Simulation summary

PBEsol gives Ru₆Co [R-3m] a density of 12.13 g/cm³, a mean distance to the nearest neighbour of 2.611 Å, a lattice constant a of 2.649 Å, a lattice constant c of 44.95 Å and a mean distance from the Ru site to its 12 nearest neighbours of 2.646 Å.
PBEsol+DMFT predicts that GaNiMo₄S₈ [F-43m] has a largest lasting moment of a d shell in the paramagnet of 0.170 μB, a largest instantaneous moment of a d shell of 1.702 μB and a mass enhancement of the quasiparticles of 1.207.
mTASK gives Bi₃SbSeTe₅ [R3m] a theoretical smallest direct gap of 0.967 eV.
r2SCAN gives ordered Cs₀.₅Rb₁.₅PdH₄ [P-4] (external pressure of 4 GPa) a volume of 18.1 Å³ per atom.
r2SCAN gives NbLi₃S₃Se [R3m] an electron effective mass of 1.83 electron masses.
PET-OMat-S (machine-learned potential) gives Pd5AuBi4 [Immm] (at 2 GPa) a volume of 21.4 Å³ per atom.
r2SCAN gives In₄Ag₂Au [C2/m] a density of states within about 0.2 eV of the Fermi level of 0.388 states/eV per atom.
r2SCAN+rVV10 gives Ni₃Co₂W₂ [Cmmm] a magnetic moment of 0.77 μB per atom.